Task: estimate the DFT-PBEsol result for Ga5P2As2Sb (#8).
Answer: hole mass (harmonic mean over directions) 0.104 m_e

Q: What does GLLB-SC give for GeSi5C6 (#8)?
A: The hole mass (harmonic mean over directions) is 0.554 m_e.